Calculated properties

1. hexagonal UPt₂Sn (P6₃/mmc), (112̄0)-oriented surface, 6.2 Å thin film: DFT-r2SCAN (remark: doubtful) workfunction 3.9 eV
2. MgZrPdCu (F-43m), (110) surface, 9.1 Å film: optB88-vdW workfunction 3.8 eV
3. hexagonal Mg₂Ga (P6̄2m), (101̄0)-oriented surface, 18.7 Å thin film: vdW-DF2 workfunction 3.8 eV
4. Nb₂CSSe, atomically thin sheet: DFT-PBEsol (remark: doubtful) workfunction 5.0 eV
5. ScPtGa (Pnma), (010) surface, 8.7 Å film: DFT-r2SCAN workfunction 4.4 eV
6. hexagonal TaNiGa (P6̄2m), (101̄0)-oriented surface, 10.9 Å thin film: HISS workfunction 4.4 eV
7. Ni3Si (I4/mmm), (100) surface, 7.0 Å film: DFT-PBEsol workfunction 4.9 eV
8. Co, (0001)-oriented film, thickness: approx. 15 Å: DFT-PBEsol workfunction 4.8 eV
9. Hf2MnRh (Fm-3m), (110) surface, 6.7 Å film: DFT-PBEsol workfunction 4.2 eV
10. Pt8Ge (I4/mmm), (100) surface, 8.3 Å film: DFT-r2SCAN workfunction 5.1 eV
11. monoclinic FeIr₂Ni₈ (C2/m), (100)-oriented surface, 12.3 Å thin film: BLYP workfunction 3.9 eV
12. rhombohedral Ru₂Co₂NiAl₅ (R3̄m), (112̄0)-oriented surface, 6.1 Å thin film: DFT-PBEsol workfunction 4.9 eV